First-principles data

Zr4InC2S [P-6m2]
functional: DFT-r2SCAN
density: 6.56 g/cm³
energy above competing phases: -4 meV/atom
cohesive energy: 6.61 eV/atom
states at Fermi level: 0.21 per eV per atom

AgBi2O2I3 [I4/mmm]
functional: r2SCAN+rVV10
density: 7.62 g/cm³
cohesive energy: 3.15 eV/atom
states at Fermi level: 0.067 per eV per atom

rubidium potassium iodide (Rb2K2I) [P-3m1]
functional: r2SCAN+rVV10
density: 1.81 g/cm³
cohesive energy: 1.65 eV/atom
states at Fermi level: 0.503 per eV per atom

PNF2 [Cmc21]
functional: r2SCAN+D4
density: 2.56 g/cm³
energy above competing phases: -81 meV/atom
experiment: PNF2 (monoclinic, P21/c): density 2.239 g/cm³ (293 K)